Computed values

AM05 predicts that trigonal titanium dioxide (space group P3_221) (+1.5% biaxial strain in the (0001) plane) has a computed E_g^dir of 3.494 eV. Measurements on unstrained TiO2 (anatase, I41/amd) find a smallest direct gap of 3.5 eV. MACE-MPA-0 (machine-learned potential) predicts that tetragonal La2TiRuO6 (space group P4/mmm) (remark: without LO-TO splitting) has a highest Γ-point phonon frequency of 663 cm^-1.